DFT results

Crystal; Symmetry; Theory; Remark; Enthalpy of formation [eV atom⁻¹]
TaW2Mo2Si10; I4/mmm; DFT (r2SCAN); -; -0.39
Pd3CuIn2; P4/mmm; BEEF-vdW; doubtful: it includes the strain energy of another functional's geometry; -0.36
monoclinic BiNbO4; C2/c; r2SCAN+D3(BJ)-ATM; -; -2.31
tetragonal YAu2Al2; I4/mmm; MACE-MPA-0 (machine-learned potential); -; -0.71
orthorhombic CuAsSe; Pnma; DFT-PBEsol; -; -0.10
monoclinic Mg2ZnO3; C2/c; PBEsol+D3(BJ); doubtful: it includes the strain energy of another functional's geometry; -2.40
monoclinic ordered Na0.75Li0.25CN; Pm; DFT-PBEsol; -; -0.13
rhombohedral HfTeH2; R3m; DFT (r2SCAN); -; -0.59
rhombohedral ordered InGa0.5Al0.5O3; R-3; DFT (r2SCAN); -; -2.21
orthorhombic PbCdSn2S4; Imma; DFT (LDA); doubtful: it includes the strain energy of another functional's geometry; -0.62
monoclinic In6GaBi2; C2/m; DFT-PBEsol; -; 0.03
Ti3MoS4Se2Te2; Cm; r2SCAN+D3(BJ); -; -1.04
monoclinic ordered In0.1Ga0.5Al0.4P0.6Sb0.4; C2; SevenNet-0+D3(BJ) (machine-learned potential); -; -0.26
orthorhombic Y3Cu2; Cmmm; MS0; doubtful: it includes the strain energy of another functional's geometry; -0.21
tetragonal Th2Pd2In; P4/mbm; DFT (r2SCAN); -; -0.86
orthorhombic Sc3AlO6; Cmc21; hybrid DFT (HSE06); -; -3.53